Computed values

compound & system & theory & remark & result \\
\hline
monolayer SnSSe on monolayer SnSe2, Se-Sn-S from the bottom, in AbC BcA stacking & sites lettered from the bottom, anions in capitals, strained to a common lattice & optB86b-vdW & not checked against measurements; sensitive to the choice of valence shells & stacking energy relative to AbC AbC 27.63 meV per unit cell; vertical distance between the nearest atomic planes of adjacent layers 3.136 Å \\
parallel CdI2-type ZnI2 bilayer, AbC BcA stacking (sites lettered from the bottom, anions in capitals) & sites lettered from the bottom, anions in capitals & HSE06-D3(BJ) on r²SCAN+rVV10 geometries & not checked against measurements; sensitive to the layer spacing, which this method didn't relax & stacking energy relative to AbC AbC 4.71 meV per unit cell \\
monolayer PtSSe on monolayer PtSe2, S-Pt-Se from the bottom, in AbC BcA stacking & sites lettered from the bottom, anions in capitals, strained to a common lattice & LDA & not checked against measurements & stacking energy relative to AbC AbC 127.93 meV per unit cell; vertical distance between the nearest atomic planes of adjacent layers 2.891 Å; Δφ (electrostatic potential in vacuum, above minus below) 464.9 mV; interlayer shear phonon frequency with the layers treated as rigid 11.0 cm^-1; rigid-layer compressional mode frequency 29.6 cm^-1 \\
a bilayer of SnSSe (Se-Sn-S from the bottom) on HfSe2 in AbC CaB stacking & sites lettered from the bottom, anions in capitals, strained to a common lattice & rev-vdW-DF2 & not checked against measurements; sensitive to the choice of valence shells & stacking energy relative to AbC AbC 82.06 meV per unit cell; vertical distance between the nearest atomic planes of adjacent layers 3.665 Å \\
a bilayer of PtSSe (Se-Pt-S from the bottom) on HfS2 in AbC BcA stacking & sites lettered from the bottom, anions in capitals, strained to a common lattice & rev-vdW-DF2 & not checked against measurements; sensitive to the choice of valence shells & stacking energy relative to AbC AbC 17.62 meV per unit cell; vertical distance between the nearest atomic planes of adjacent layers 3.098 Å \\
ZrSSe/ZrS2 van der Waals bilayer midway between AbC AbC and AbC BcA stacking, upper ZrSSe layer with S facing ZrS2, Se facing vacuum and Zr in between & sites lettered from the bottom, anions in capitals, strained to a common lattice & HSE06-D3(BJ) on r²SCAN+rVV10 geometries & not checked against measurements; sensitive to the layer spacing, which this method didn't relax & stacking energy relative to AbC AbC 35.83 meV per unit cell \\
monolayer PtSSe on monolayer SnS2, S-Pt-Se from the bottom, in AbC BcA stacking & sites lettered from the bottom, anions in capitals, strained to a common lattice & optB86b-vdW & not checked against measurements; sensitive to the choice of valence shells & stacking energy relative to AbC AbC 10.93 meV per unit cell; vertical distance between the nearest atomic planes of adjacent layers 2.874 Å \\
a parallel bilayer of MgBr2 on SnSe2 in AbC CaB stacking & sites lettered from the bottom, anions in capitals, strained to a common lattice & rev-vdW-DF2 & not checked against measurements; sensitive to the choice of valence shells & stacking energy relative to AbC AbC 60.59 meV per unit cell; vertical distance between the nearest atomic planes of adjacent layers 3.822 Å \\
a parallel bilayer of CdCl2 in AbC BcA stacking & sites lettered from the bottom, anions in capitals & HSE06-D3(BJ) on r²SCAN+rVV10 geometries & not checked against measurements; sensitive to the layer spacing, which this method didn't relax & stacking energy relative to AbC AbC 0.25 meV per unit cell \\
AbC BcA stacking configuration of the parallel MgCl2-on-SnS2 bilayer & sites lettered from the bottom, anions in capitals, strained to a common lattice & HSE06-D3(BJ) on r²SCAN+rVV10 geometries & not checked against measurements; sensitive to the layer spacing, which this method didn't relax & stacking energy relative to AbC AbC 1.53 meV per unit cell \\
parallel bilayer of CdI2-type ZnBr2 on SnSe2 with its upper layer shifted 5/12 of the cell's long diagonal from AbC CaB stacking & sites lettered from the bottom, anions in capitals, strained to a common lattice, AbC AbC is at 1/3 & r²SCAN+rVV10 & not checked against measurements & stacking energy relative to AbC AbC 7.50 meV per unit cell; vertical distance between the nearest atomic planes of adjacent layers 3.317 Å; Δφ (electrostatic potential in vacuum, above minus below) 89.4 mV \\
bilayer of BiTeI (Te-Bi-I from the bottom) midway between AbC AbC and AbC BcA stacking & sites lettered from the bottom, anions in capitals & optB86b-vdW & not checked against measurements; sensitive to the choice of valence shells & stacking energy relative to AbC AbC 26.42 meV per unit cell; vertical distance between the nearest atomic planes of adjacent layers 3.356 Å \\
a parallel bilayer of MgCl2 on ZrS2 with its upper layer shifted 1/6 of the cell's long diagonal from AbC CaB stacking & sites lettered from the bottom, anions in capitals, strained to a common lattice, AbC AbC is at 1/3 & r²SCAN+rVV10 & not checked against measurements & stacking energy relative to AbC AbC 36.16 meV per unit cell; vertical distance between the nearest atomic planes of adjacent layers 3.421 Å; Δφ (electrostatic potential in vacuum, above minus below) 93.5 mV \\
MgCl2 on PtSe2, parallel, at the midpoint between AbC AbC and AbC BcA stacking & sites lettered from the bottom, anions in capitals, strained to a common lattice & r²SCAN+rVV10 & not checked against measurements & stacking energy relative to AbC AbC 9.75 meV per unit cell; vertical distance between the nearest atomic planes of adjacent layers 3.325 Å; Δφ (electrostatic potential in vacuum, above minus below) 145.3 mV \\
monolayer ZrSSe on monolayer ZrSe2, Se-Zr-S from the bottom, in AbC BcA stacking & sites lettered from the bottom, anions in capitals, strained to a common lattice & HSE06-D3(BJ) on r²SCAN+rVV10 geometries & not checked against measurements; sensitive to the layer spacing, which this method didn't relax & stacking energy relative to AbC AbC 46.17 meV per unit cell \\
bilayer of HfSSe (S-Hf-Se from the bottom) in AbC BcA stacking & sites lettered from the bottom, anions in capitals & optB86b-vdW & not checked against measurements; sensitive to the choice of valence shells & stacking energy relative to AbC AbC 26.41 meV per unit cell; vertical distance between the nearest atomic planes of adjacent layers 3.147 Å \\
parallel bilayer of CdI2-type ZnBr2 on PtSe2 with its upper layer shifted 1/6 of the cell's long diagonal from AbC CaB stacking & sites lettered from the bottom, anions in capitals, strained to a common lattice, AbC AbC is at 1/3 & r²SCAN+rVV10 & not checked against measurements & stacking energy relative to AbC AbC 38.75 meV per unit cell; vertical distance between the nearest atomic planes of adjacent layers 3.596 Å; Δφ (electrostatic potential in vacuum, above minus below) 122.0 mV \\